First-principles data

RbICl (P-1), (100) surface, 13.7 Å film / LDA / electron affinity χ: 3.76 eV
Ti2NbAl9 (I4/mmm), neutral aluminum antisite on the niobium site, vs. pure elements, 48 atoms/cell / PET-MAD-S 1.6 (machine-learned potential) / formation enthalpy: 2.52 eV
Sr3AsSb(100) (Pmmn), 7.1 Å thick film / mBEEF / electron affinity χ: 3.50 eV
BaPdGe2(11-20) (R-3m), 8.6 Å thick film / PBEsol / workfunction: 3.41 eV
BeZn3Te4 (P3m1), Sb substituting for Te (site 3 of 4), 1 in 16 / HSE06 / theoretical maximum bandgap in the neighbourhood of the Fermi energy: 2.106 eV / theoretical energy separation between the highest filled and lowest empty states: 0.000 eV
MnPdGa2 (P4/mmm), (110) surface, 3.9 Å film / PBEsol / surface energy: 1.40 J m⁻²
LiCd2GaSe2S2 (Fmm2) / MACE-MPA-0 (machine-learned potential) / enthalpy of formation: -0.80 eV/atom
Zr2S3 (R-3) / HSE06 / average DOS within approximately ±0.2 eV of the Fermi level: 0.307 states/eV per atom
TiRuNiAl (Pmmm) / r2SCAN / length of lattice vector a: 3.094 angstrom / b lattice parameter: 4.082 angstrom / lattice constant c: 4.190 angstrom
SbGaSe2Te, substitutional arsenic impurity at the selenium site (2-fold site) in a sheet, 1 out of 8 / r2SCAN (remark: doubtful: the cells may differ in a second way, such as a distortion that only some of them made, so their differences needn't come from the stated change) / substitution energy E_sub: 1.26 eV
MgPd4Sn2 (R-3m), substitutional platinum impurity at the palladium site (5-fold site), 1 out of 16 / PET-OMat-S (machine-learned potential) / substitution energy E_sub: 0.09 eV
Ba4Rh2AuZn (P-6m2), neutral gold monovacancy, cell size N_atoms = 32 / BEEF-vdW / average DOS within approximately ±0.4 eV of the Fermi level: 0.768 states/eV per atom